DFT results

carbon (No. 227), V_C-V_C pair, charge +1, spin 1/2, about Cs symmetry, nucleus: C with 4 C at 1.54 to 1.56 Å, 4.4 Å from the atom with the most spin; r²SCAN on HSE06 geometries (remark: may be spin-contaminated; in a test radical the isotropic part was over 25% off the all-electron value); isotropic HFCC for ¹³C -18.3 MHz; axial component b of the carbon-13 hyperfine tensor (A∥ = a + 2b) -2.82 MHz
4H-carborundum, P_Si-H_i pair, 4H polytype, charge +1, spin 1/2, on the hexagonal site of Si, about C3v symmetry, nucleus: C with 4 Si at 1.87 to 1.90 Å, 3.55 Å from the atom with the most spin, mean of 3 alike; HSE06 hybrid DFT (remark: this charge is never the stable one); isotropic HFCC for ¹³C 4.25 MHz; axial component b of the carbon-13 hyperfine tensor (A∥ = a + 2b) 0.24 MHz; spin density integrated over the atom's Voronoi cell 0.000 electrons